| Crystal | Space group | Case | Method | Result |
|---|---|---|---|---|
| silicon arsenide (SiAs) | R3m | - | rVV10 | C$_{33}$ 35.52 GPa; C$_{44}$ 10.37 GPa; Hill-averaged Poisson ratio 0.236 |
| ordered Zr$_{0.2}$Ti$_{0.8}$Se$_{2}$ | P$\bar{3}$m1 | - | rVV10 | C$_{33}$ 47.30 GPa; C$_{44}$ 13.09 GPa; Hill-averaged Poisson ratio 0.247 |
| ordered Na$_{0.5}$Li$_{0.5}$VS$_{2}$ | P$\bar{3}$m1 | constrained to the NaLiTa$_{2}$S$_{4}$ lattice | DFT (r2SCAN) | C$_{33}$ 117.9 GPa; C$_{44}$ 34.92 GPa; Hill-averaged Poisson ratio 0.184; longitudinal sound speed in the polycrystalline material 6.086 km s⁻¹; S-wave velocity of the polycrystalline material 3.787 km s⁻¹; Debye temperature (elastic) 486.6 K |
| Rh$_{4}$NiAl$_{5}$ | P4/mmm | - | DFT-PBEsol | C$_{33}$ 272.4 GPa; C$_{44}$ 123.4 GPa; Hill-averaged Poisson ratio 0.297; longitudinal sound speed in the polycrystalline material 6.519 km s⁻¹; S-wave velocity of the polycrystalline material 3.500 km s⁻¹; Debye temperature (elastic) 496.6 K |
| Ag$_{5}$PO$_{4}$Te | P4/nmm | - | DFT-PBEsol | C$_{33}$ 105.7 GPa; C$_{44}$ 31.56 GPa; Hill-averaged Poisson ratio 0.362; longitudinal sound speed in the polycrystalline material 3.859 km s⁻¹; S-wave velocity of the polycrystalline material 1.794 km s⁻¹; Debye temperature (elastic) 239.8 K |
| Ti$_{3}$Pt$_{12}$Cu | P4/mmm | - | DFT-PBEsol | C$_{33}$ 368.8 GPa; C$_{44}$ 136.8 GPa; Hill-averaged Poisson ratio 0.315; longitudinal sound speed in the polycrystalline material 4.770 km s⁻¹; S-wave velocity of the polycrystalline material 2.481 km s⁻¹; Debye temperature (elastic) 337.8 K |
| Sr6IrO | P-31m | - | DFT-PBEsol | C$_{33}$ 59.97 GPa; C$_{44}$ 5.07 GPa; Hill-averaged Poisson ratio 0.321; longitudinal sound speed in the polycrystalline material 2.642 km s⁻¹; S-wave velocity of the polycrystalline material 1.356 km s⁻¹; Debye temperature (elastic) 134.2 K |
| Ti$_{4}$MnPd$_{3}$ | P4/mmm | - | DFT-PBEsol | C$_{33}$ 237.8 GPa; C$_{44}$ 65.67 GPa; Hill-averaged Poisson ratio 0.362; longitudinal sound speed in the polycrystalline material 5.555 km s⁻¹; S-wave velocity of the polycrystalline material 2.586 km s⁻¹; Debye temperature (elastic) 355.6 K |
| Ba$_{3}$AsClBr$_{2}$ | P4/mmm | constrained to the Sr$_{3}$AsClBr$_{2}$ lattice | DFT (LDA) | C$_{33}$ 164.4 GPa; C$_{44}$ 3.55 GPa; Hill-averaged Poisson ratio 0.366 |
| Ti$_{5}$Fe$_{4}$Ni | P4/mmm | - | DFT-PBEsol | C$_{33}$ 276.5 GPa; C$_{44}$ 71.09 GPa; Hill-averaged Poisson ratio 0.330; longitudinal sound speed in the polycrystalline material 6.650 km s⁻¹; S-wave velocity of the polycrystalline material 3.348 km s⁻¹; Debye temperature (elastic) 481.1 K |
| MgSn$_{2}$Bi$_{2}$ | R$\bar{3}$m | - | DFT (r2SCAN) | C$_{33}$ 54.46 GPa; C$_{44}$ 23.49 GPa; Hill-averaged Poisson ratio 0.275; longitudinal sound speed in the polycrystalline material 3.061 km s⁻¹; S-wave velocity of the polycrystalline material 1.706 km s⁻¹; Debye temperature (elastic) 181.8 K |
| Nb$_{2}$Mn$_{3}$Au | P6$_{3}$/mmc | - | DFT (r2SCAN) | C$_{33}$ 366.9 GPa; C$_{44}$ 84.54 GPa; Hill-averaged Poisson ratio 0.321; longitudinal sound speed in the polycrystalline material 5.882 km s⁻¹; S-wave velocity of the polycrystalline material 3.017 km s⁻¹; Debye temperature (elastic) 417.3 K |
| germanium phosphide (GeP) | R$\bar{3}$m | - | rev-vdW-DF2 | C$_{33}$ 44.37 GPa; C$_{44}$ 17.07 GPa; Hill-averaged Poisson ratio 0.205 |
| Ta3Al | P4/mmm | - | DFT (r2SCAN) | C$_{33}$ 304.5 GPa; C$_{44}$ 88.47 GPa; Hill-averaged Poisson ratio 0.322; longitudinal sound speed in the polycrystalline material 4.588 km s⁻¹; S-wave velocity of the polycrystalline material 2.349 km s⁻¹; Debye temperature (elastic) 302.5 K |
| LaZnSb | P6$_{3}$/mmc | - | DFT-PBEsol | C$_{33}$ 75.11 GPa; C$_{44}$ 55.80 GPa; Hill-averaged Poisson ratio 0.292; longitudinal sound speed in the polycrystalline material 3.884 km s⁻¹; S-wave velocity of the polycrystalline material 2.104 km s⁻¹; Debye temperature (elastic) 239.6 K |
| Hf$_{3}$V$_{2}$C$_{3}$N$_{2}$ | I4/mmm | - | DFT (r2SCAN) | C$_{33}$ 474.1 GPa; C$_{44}$ 154.9 GPa; Hill-averaged Poisson ratio 0.217; longitudinal sound speed in the polycrystalline material 6.865 km s⁻¹; S-wave velocity of the polycrystalline material 4.126 km s⁻¹; Debye temperature (elastic) 612.2 K |